Pd₄Ge [Cmmm] | HSE06 | min. optical phonon freq. at Γ (imag. as negative) 97.61 cm⁻¹
Rh₂Ga₂Ge [P3̄m1] | PBEsol | min. optical phonon freq. at Γ (imag. as negative) 122.6 cm⁻¹ | basal-plane resistivity due to electron-phonon scattering at 300 K 26.88 uOhm cm | c-axis ρe-ph at 300 K 42.30 uOhm cm | λep 0.834 | average distance an electron travels between collisions at 300 K 3.434 nm
InGeGaTe3 [I4mm], +2% biaxial strain in the (100) plane | PBEsol | min. optical phonon freq. at Γ (imag. as negative) -35.03 cm⁻¹
SnPbGe₄S₂Te₄ [Cm] | HSE06 | min. optical phonon freq. at Γ (imag. as negative) 41.80 cm⁻¹
Mg2CdTeO6 [R3] | SevenNet-l3i5+D3(BJ) (machine-learned potential) | min. optical phonon freq. at Γ (imag. as negative) 105.1 cm⁻¹
AuGeBi [P3m1] | r2SCAN | min. optical phonon freq. at Γ (imag. as negative) 73.81 cm⁻¹
CaZr2TeO8 [Cmmm], +1.5% biaxial strain in the (001) plane | SevenNet-l3i5+D3(BJ) (machine-learned potential) | min. optical phonon freq. at Γ (imag. as negative) 101.4 cm⁻¹
AgNi2VS4 [P-42m] | r2SCAN | min. optical phonon freq. at Γ (imag. as negative) 58.74 cm⁻¹
CsAgHfF₆ [P312], sheared by +2.25% between the [11̄00] and [112̄0] axes | PBEsol | min. optical phonon freq. at Γ (imag. as negative) 28.58 cm⁻¹
CaSnWO6 [P312] | PBEsol | min. optical phonon freq. at Γ (imag. as negative) 62.78 cm⁻¹ | average high-frequency dielectric constant 4.478 | mean long-wavelength refractive index 2.116 | signed birefringence (nε − nω) -0.362
LuScIn₄S₈ [C2/m] | r2SCAN | min. optical phonon freq. at Γ (imag. as negative) 50.13 cm⁻¹
wurtzite MgSe [P63mc], +2% biaxial strain in the (0001) plane, other dimensions held | PBEsol+D3(BJ) | min. optical phonon freq. at Γ (imag. as negative) 56.27 cm⁻¹ | average high-frequency dielectric constant 4.733 | mean long-wavelength refractive index 2.176 | signed birefringence (nε − nω) 0.035 [experiment: unstrained MgSe (rock salt, Fm-3m): refractive index = 2.44 (at 589 nm); unstrained MgSe (rock-salt, Fm-3m): electronic permittivity = 5.95]
WNb₂Rh₃ [P4/mmm] | PBEsol | min. optical phonon freq. at Γ (imag. as negative) 80.37 cm⁻¹
ZrTiNi2Ge4 [P4mm], at 5 GPa | MACE-MPA-0 (machine-learned potential) | min. optical phonon freq. at Γ (imag. as negative) 92.25 cm⁻¹
ScPt₂Cu [I4/mmm] | SevenNet-0 (machine-learned potential) | min. optical phonon freq. at Γ (imag. as negative) 79.69 cm⁻¹
fluorite-type platinum dialuminide, sheared by +2.25% between the [001] and [110] axes | PBEsol | min. optical phonon freq. at Γ (imag. as negative) 234.2 cm⁻¹